Calculated properties

With HSE06 hybrid DFT, we obtain for Sc3ZnS (space group Cmcm, No. 63) a formation energy from the elements of -1.00 eV atom⁻¹.

Calculations on Nb6FeBi2 (space group P-62m, No. 189) (biaxially strained by -1.5% in the (11-20) plane) with HSE06 hybrid DFT yield a calculated bandgap energy of 0.00 eV.